Ge6STe5 [C2/m] | PBEsol | ρ 6.234 g/cc | mean nearest-neighbour distance 2.854 Å | a 21.31 Å | length of lattice vector b 4.117 Å | lattice parameter c 7.121 Å | interaxial angle β in the conventional cell 109.5 deg
gupeiite (triiron silicide), -0.8% [001] uniaxial strain | r²SCAN | ρ 7.302 g/cc | mean nearest-neighbour distance 2.436 Å | minimum distance from Si to its nearest neighbors 2.436 Å | maximum first-shell Si–neighbour separation r_max 2.436 Å | avg. transverse strain ε_T 0.387 %; vs expt.: unstrained Fe3Si (Fm-3m): density = 7.191 g/cm³ (single crystal, 293 K)